compound  symmetry  system  theory  remark  result
CuCo (11-20) surface  P-6m2, hexagonal  thickness t = 4.9 Å  DFT-PBE  -  work function 3.83 eV
W4InAlLi2O16  C2, monoclinic  -  DFT-PBE  -  mass per unit volume 7.049 g/cm³; avg. NN distance rNN 1.883 Å; unit cell dimension a 9.417 Å; lattice constant b 11.57 Å; unit-cell edge length c 6.799 Å; lattice angle β of the conventional cell 133.2 degrees
GaIn2P3  Imm2, orthorhombic  Mg(In) center, 1/10 substitution  DFT-r2SCAN  -  computed maximum gap around the Fermi energy 1.382 eV; computed energy gap between occupied and unoccupied states 0.000 eV
ordered PbSe0.125S0.875  -  freestanding sheet  revTPSS  -  IP 4.42 eV
InAgAu3 (11-20) surface  P3m1, trigonal  thickness t = 6.9 Å  DFT-r2SCAN  doubtful: it includes the strain energy of another functional's geometry  surface energy 0.80 J/m^2
Zr4GeSb7  Pm, monoclinic  neutral Sb(i) center, 24-site supercell  DFT (LDA)  -  DOS within ~0.4 eV of EF 0.405 states/eV per atom
B2 HgLi  -  Ag(Hg) center, 1/16 substitution  DFT-PBEsol  -  DOS within ~0.4 eV of EF 0.297 states/eV per atom
SbTe  P-3m1, trigonal  Cl(Te) center (site 3 of 3), 1/18 substitution  DFT (LDA)  doubtful  computed energy gap between occupied and unoccupied states 0.000 eV